Calculated properties

r2SCAN+rVV10 run on Be-substituted wurtzite ZnO (25% cation-site substitution), (0001) film at -1% biaxial strain, one quasi-random Zn36Be12O48 cell finished: average QTAIM atomic charge of Zn = 1.28 e, average QTAIM atomic charge of Be = 1.76 e, average QTAIM atomic charge of O = -1.40 e